First-principles data

1. α-cristobalite SiO₂(101) surface with 4.9 single silanol groups per nm², band of the O-H stretch of OH bonded to Hf and Si (one mode per cell) at the reacting site after the step Hf-O-H* + ZnEt2 → Hf-O-ZnEt* + C2H6 (earlier: HfCl4 binds at O-H and loses Cl as HCl, then H2O replaces the grafted group's Cl with OH, releasing HCl (three times)), 1.6 nm² surface cell: rev-vdW-DF2 (remark: such values missed their lab check in r2SCAN+rVV10; the product may have lower forms) wave number (harmonic) 3557 cm-1
2. (0001) face of beta-Si₃N₄ carrying 6.0 NH₂ sites and 6.0 NH sites per nm², band of the rock of CH3 bonded to Si (the higher in wavenumber of 2 such; 2 modes per cell) at the reacting site after the step N-H* + SiMe2(NMe2)2 → N-SiMe2(NMe2)* + HNMe2, 1.5 nm² surface cell: DFT-PBEsol (remark: such values missed their lab check in r2SCAN+rVV10; the product may have lower forms) intensity-weighted band center in the harmonic approximation 816 cm-1
3. amorphous InGaZnO₄ with a surface OH density of 6.9 nm⁻², band of the O-H stretch of OH bonded to Ga and Hf (one mode per cell) at the reacting site after the step O-H* + HfCl4 → O-HfCl3* + HCl, 1.2 nm² surface cell: r²SCAN+rVV10 (remark: such values missed their lab check in r2SCAN+rVV10; one small patch, and a learned potential made the glass; the product may have lower forms) wave number (harmonic) 3759 cm-1, band position with Morse anharmonic correction 3572 cm-1, harmonic band position after H → D exchange 2736 cm-1
4. HfO₂ [Pca2₁], Mg substitutional on Hf paired with a N substitutional on O (Mg_Hf–N_O), charge +3, at a 3-fold site of O, C1 symmetry, local vibrational mode: the 3rd highest of 3: RPBE at r²SCAN's lattice (remark: its lab check passed, but had no case like this) wave number within the harmonic approximation 826 cm-1